{"compound": "AlH3(N(CH3)3) adsorbed on the Pt (111) facet", "method": "r2SCAN+rVV10//rev-vdW-DF2", "remark": "the same calculation in rev-vdW-DF2 missed its lab check on binding energies", "harmonic Gibbs free energy of adsorption at 10 Pa and 200 °C [eV]": 0.48, "harmonic Gibbs free energy of adsorption at 10 Pa and 300 °C [eV]": 0.71, "harmonic Gibbs free energy of adsorption at 10 Pa and 400 °C [eV]": 0.94}